Computed values

Crystal, Space group, Method, Result
Al4P3As, P3m1, HLE17, electron effective mass m* 0.40 mₑ
Ta5Ru, C2/m, PET-OMat-S (machine-learned potential), formation energy -0.2 eV per atom